Calculated properties

We ran r2SCAN+rVV10 on the (001) surface of Na(H3PO4)(HSO4) (P21) (ending in O over Na) and found that its surface energy per unit area is 0.39 J/m2.

When the K2NiO2(0 0 1) surface (I4/mmm) (top layer K, then O) is calculated with r2SCAN+U, the surface energy per unit area is 0.25 J/m2.

When the L21 Co2CrAl(1 1 1) surface (top layer half a layer of Al, then Co) is calculated with r2SCAN, the surface energy per unit area is 3.01 J/m2.

We ran r2SCAN on the (01-12) surface of AuGaO2 (R-3m) (ending in O over AuGa) and found that its surface energy per unit area is 0.84 J/m2.

We ran r2SCAN+rVV10 on the (001) surface of La6As3PS2 (C2/m) (ending in half a plane of As over La and S) and found that its surface energy per unit area is 1.38 J/m2.

When the VP4(1 1 0) surface (C2/c) (top layer half a layer of P, then P) is calculated with r2SCAN, the surface energy per unit area is 1.08 J/m2.

We ran r2SCAN on the FeTi3S6(0001) surface (P-31c) (top layer half a layer of Ti, then 3 S) and found that its surface energy per unit area is 0.76 J/m2.

We ran r2SCAN on the Cd2ZnS3(0 1 0) surface (Imm2) (top layer CdS, then ZnS) and found that its surface energy per unit area is 0.49 J/m2.

We ran r2SCAN on the rock-salt YS(1 0 0) surface (Fm-3m) (top layer YS, then YS) and found that its surface energy per unit area is 0.65 J/m2.

When the L21 Pd2HfSn(1 1 0) surface (top layer Pd2HfSn, then Pd2HfSn) is calculated with r2SCAN, the surface energy per unit area is 1.38 J/m2.

When the Ca3Ga3Al2(0 1 0) surface (Cmcm) (top layer 2 Ca, then 2 Ga) is calculated with r2SCAN, the surface energy per unit area is 0.71 J/m2.

When the LaZn5(10-11) surface (P6/mmm) (top layer half a layer of Zn, then Zn and LaZn2) is calculated with r2SCAN, the surface energy per unit area is 1.21 J/m2.